First-principles data

formula & space group & case & functional & result \\
\hline
BaMoO$_4$ & I4$_1$/amd & - & GGA-PBEsol & lowest optical phonon at the zone centre (negative if imaginary) 65.21 cm⁻¹; mean electronic relative permittivity 3.206; long-wavelength refractive index (mean over directions) 1.790; birefringence (extraordinary less ordinary index) 0.133 \\
GaAl$_5$P$_4$As$_2$ & Cm & - & r²SCAN & hole mass (harmonic mean over directions) 0.382 m_e \\
Au$_3$Ag$_4$In$_2$ & C2/m & - & GGA-PBEsol & formation energy -0.1 eV per atom \\
MgSc2S4 & R-3m & +1.8% shear strain between [11-20] and [1-100] & r²SCAN+D3(BJ) & electron effective mass 1.49 electron masses \\